{"compound": "SnZrBr6", "space_group": "R-3, rhombohedral", "system": "(11-20)-oriented surface, 6.8 Å thick film", "method": "rMS-RPBEl", "remark": "doubtful: it includes the strain energy of another functional's geometry", "surface formation energy [J/m²]": -0.01}
{"compound": "WIr8", "space_group": "I4/mmm, tetragonal", "system": "(0 0 1)-oriented surface, 3.8 Å thick film", "method": "DFT-HSE06", "remark": "doubtful: it includes the strain energy of another functional's geometry", "surface formation energy [J/m²]": 3.48}
{"compound": "HfTi5In6", "space_group": "Immm", "system": "(001) surface, 19.0 Å film", "method": "DFT-HSE06", "remark": "doubtful: it includes the strain energy of another functional's geometry", "surface formation energy [J/m²]": 1.47}
{"compound": "CaRhSb2", "space_group": "P4/nmm, tetragonal", "system": "(1 0 0)-oriented surface, 8.6 Å thick film", "method": "BLYP", "surface formation energy [J/m²]": 0.34}
{"compound": "Fe5PtPd3Ni", "space_group": "P4mm, tetragonal", "system": "(1 1 0)-oriented surface, 5.6 Å thick film", "method": "DFT-r2SCAN", "surface formation energy [J/m²]": 2.03}
{"compound": "MgTe (magnesium telluride)", "space_group": "P4_2/mnm, tetragonal", "system": "(1 0 0)-oriented surface, 15.5 Å thick film", "method": "HSEsol", "remark": "doubtful: it includes the strain energy of another functional's geometry", "surface formation energy [J/m²]": 0.24}
{"compound": "ordered Ga0.75Al0.25N", "space_group": "R3m, rhombohedral", "system": "(11-20)-oriented surface, 7.9 Å thick film", "method": "DFT (LDA)", "remark": "doubtful: it includes the strain energy of another functional's geometry", "surface formation energy [J/m²]": 2.24}
{"compound": "In2SnBr2I2", "space_group": "C2/m", "system": "(010) surface, 10.8 Å film", "method": "r2SCAN+rVV10+SOC", "remark": "doubtful: it includes the strain energy of another functional's geometry", "surface formation energy [J/m²]": 0.26}
{"compound": "Cd3HgS2Te2", "space_group": "P3m1, trigonal", "system": "(11-20)-oriented surface, 4.4 Å thick film", "method": "DFT-PBEsol", "surface formation energy [J/m²]": 0.19}
{"compound": "BaAl2S4 (barium thioaluminate)", "space_group": "I422, tetragonal", "system": "(1 0 0)-oriented surface, 15.3 Å thick film", "method": "DFT-PBEsol", "surface formation energy [J/m²]": 0.25}
{"compound": "Tl2ZrBr6", "space_group": "C2/m", "system": "(001) surface, 12.2 Å film", "method": "DFT-HSE06", "surface formation energy [J/m²]": 0.03}
{"compound": "Cs2PtH4", "space_group": "P4_2/mnm, tetragonal", "system": "(1 0 0)-oriented surface, 15.2 Å thick film", "method": "DFT-PBEsol", "surface formation energy [J/m²]": 0.18}
{"compound": "TiAuAl", "space_group": "I4mm, tetragonal", "system": "(1 1 0)-oriented surface, 6.2 Å thick film", "method": "AM05", "remark": "doubtful: it includes the strain energy of another functional's geometry", "surface formation energy [J/m²]": 1.77}
{"compound": "ordered Zr0.5Ti0.5B2", "space_group": "P6/mmm, hexagonal", "system": "(11-20)-oriented surface, 9.3 Å thick film", "method": "DFT-r2SCAN", "surface formation energy [J/m²]": 3.81}
{"compound": "CaRhBi", "space_group": "Pnma, orthorhombic", "system": "(1 0 0)-oriented surface, 14.6 Å thick film", "method": "PET-OMAD-S (machine-learned potential)", "surface formation energy [J/m²]": 0.73}
{"compound": "Ti2ZnN MAX phase", "system": "(10-10)-oriented surface, 10.3 Å thick film", "method": "DFT-r2SCAN", "surface formation energy [J/m²]": 2.34}
{"compound": "Ni7Al3", "space_group": "C2/m, monoclinic", "system": "(0 1 0)-oriented surface, 7.3 Å thick film", "method": "DFT-PBEsol", "surface formation energy [J/m²]": 2.46}
{"compound": "MgLaZnIn2", "space_group": "I-4m2, tetragonal", "system": "(1 0 0)-oriented surface, 4.5 Å thick film", "method": "HISS", "remark": "doubtful: it includes the strain energy of another functional's geometry", "surface formation energy [J/m²]": 0.94}
{"compound": "Mg2Ir3Zn6", "space_group": "C2/m", "system": "(001) surface, 9.5 Å film", "method": "DFT-r2SCAN", "surface formation energy [J/m²]": 1.49}
{"compound": "ScW", "space_group": "P4/nmm, tetragonal", "system": "(1 1 0)-oriented surface, 9.1 Å thick film", "method": "DFT-PBEsol", "surface formation energy [J/m²]": 1.91}
{"compound": "V7Rh", "space_group": "I4/mmm", "system": "(100) surface, 6.3 Å film", "method": "r2SCAN+SOC", "remark": "doubtful: it includes the strain energy of another functional's geometry", "surface formation energy [J/m²]": 2.89}
{"compound": "Sc2HfCu", "space_group": "P4/mmm, tetragonal", "system": "(1 1 0)-oriented surface, 6.7 Å thick film", "method": "DFT-PBEsol", "surface formation energy [J/m²]": 1.48}
{"compound": "Zr3S", "space_group": "I-4", "system": "(100) surface, 10.7 Å film", "method": "DFT-HSE06", "remark": "doubtful: it includes the strain energy of another functional's geometry", "surface formation energy [J/m²]": 1.78}
{"compound": "Ti3Co2Ga3", "space_group": "P-62m", "system": "(10-10) surface, 5.7 Å film", "method": "DFT (LDA)", "remark": "doubtful: it includes the strain energy of another functional's geometry", "surface formation energy [J/m²]": 2.62}
{"compound": "Mg2V2O7 (magnesium pyrovanadate)", "space_group": "C2/m, monoclinic", "system": "(1 1 0)-oriented surface, 5.0 Å thick film", "method": "DFT-PBEsol", "surface formation energy [J/m²]": 0.62}
{"compound": "RbHg2InTe4", "space_group": "I222, orthorhombic", "system": "(0 1 0)-oriented surface, 8.8 Å thick film", "method": "r2SCAN+D3(BJ)+SOC", "surface formation energy [J/m²]": 0.20}
{"compound": "CdSnGe2O6", "space_group": "C2/c, monoclinic", "system": "(0 0 1)-oriented surface, 5.3 Å thick film", "method": "DFT (LDA)", "remark": "doubtful: it includes the strain energy of another functional's geometry", "surface formation energy [J/m²]": 0.62}
{"compound": "Mg3BN3 (magnesium boron nitride)", "space_group": "P6_3/m, hexagonal", "system": "(0001)-oriented surface, 8.9 Å thick film", "method": "PBEsol+D3(BJ)", "remark": "doubtful: it includes the strain energy of another functional's geometry", "surface formation energy [J/m²]": 1.33}
{"compound": "D022 VPd3", "space_group": "I4/mmm", "system": "(100) surface, 3.8 Å film", "method": "BLYP", "remark": "not the ground state; doubtful", "surface formation energy [J/m²]": 1.22}
{"compound": "SrHfPt", "space_group": "P4/nmm", "system": "(100) surface, 7.0 Å film", "method": "r2SCAN+SOC", "remark": "doubtful: it includes the strain energy of another functional's geometry", "surface formation energy [J/m²]": 1.22}
{"compound": "La3CrAl3Ge2", "space_group": "P-62m, hexagonal", "system": "(10-10)-oriented surface, 6.2 Å thick film", "method": "r2SCAN+rVV10", "remark": "doubtful: it includes the strain energy of another functional's geometry", "surface formation energy [J/m²]": 1.27}
{"compound": "Sr2O5I", "space_group": "C2, monoclinic", "system": "(1 0 0)-oriented surface, 4.5 Å thick film", "method": "DFT-r2SCAN", "surface formation energy [J/m²]": 1.13}